Computed values

Within r2SCAN+rVV10//rev-vdW-DF2, CH3 on Ir(100) (1.19 nm² cell) (remark: a forced packing, past saturation) is found to have an average adsorption energy per adsorbate at a coverage of 10.9 nm⁻² (negative if bound) of -1.90 eV and an average adsorption energy per adsorbate at a coverage of 11.8 nm⁻² (negative if bound) of -1.71 eV.

Within optB88-vdW//rev-vdW-DF2, an adlayer of dmbd on Al/Ru-terminated RuAl(110) (1.01 nm² cell, dmbd: 2,3-dimethylbutadiene) (remark: not checked against measurements; at best metastable in rev-vdW-DF2; a forced packing, past saturation) is found to have an average adsorption energy per adsorbate at a coverage of 4.9 nm⁻² (negative if bound) of 0.15 eV.

an adlayer of vtms on Al/Cu-terminated η2-CuAl(001) (axes b < c < a) (1.48 nm² cell, vtms: vinyltrimethylsilane, SiC5H12) was studied in rev-vdW-DF2 (remark: not checked against measurements; the surface itself rearranges; a forced packing, past saturation), where its average adsorption energy per adsorbate at a coverage of 3.4 nm⁻² (negative if bound) equals -0.78 eV.

Within RPBE//rev-vdW-DF2, AlCl/NiAl(100) adlayer system with Al termination (1.0 nm² cell) (remark: not checked against measurements) is found to have an average adsorption energy per adsorbate at a coverage of 8.0 nm⁻² (negative if bound) of -1.71 eV, an average adsorption energy per adsorbate at a coverage of 9.0 nm⁻² (negative if bound) of -1.61 eV and an average adsorption energy per adsorbate at a coverage of 10.0 nm⁻² (negative if bound) of -1.41 eV.